Calculated properties

Al2S2Se (Imm2) by PET-OMAD-S+D3(BJ) (machine-learned potential) → GH 29.34 GPa, VRH Young's modulus 70.88 GPa, Poisson's ratio (Hill) 0.208, polycrystalline longitudinal sound velocity 5.064 km s⁻¹, transverse sound velocity vt of the polycrystalline aggregate 3.075 km s⁻¹, Debye temperature from elastic wave velocities 366.1 K
Cu2GeSe3 (Cmc21) by DFT (r2SCAN) (remark: without LO-TO splitting) → ω_max(Γ) 277 cm⁻¹
Ca2MgTe3 (P-3m1) by M08-HX → theoretical Eg 4.68 eV
K2Ca2PAs (P4mm) by DFT (LDA) → heat of formation -0.87 eV per atom
ZnPt2In (Pmm2), +0.5% biaxial strain in the (010) plane by hybrid DFT (HSE06) → theoretical Eg 0.00 eV
Cs2FCl (R-3m) by DFT (PBEsol) → atomic volume 32.8 Å^3/atom
half-Heusler ZrRhBi, on the lattice of ZrRhSb by PBEsol+DMFT → maximum PM-phase persistent d-shell moment 0.018 Bohr magnetons, max. instantaneous d moment 1.155 Bohr magnetons
ReAlSi (I4mm) by WC → atomic volume 13.5 Å^3/atom
In4NAs2Sb (I-42m), at 0.5 GPa by DFT (LDA) → atomic volume 24.9 Å^3/atom
YScO3 (R3c) by SCAN+rVV10 → atomic volume 12.8 Å^3/atom
BaCaCd2Ag2 (P-3m1) by r2SCAN+SOC → atomic volume 28.0 Å^3/atom
GaAl2B2N5 (R3m), -0.75% biaxial strain in the (0001) plane by v2-sregTM → theoretical Eg 2.53 eV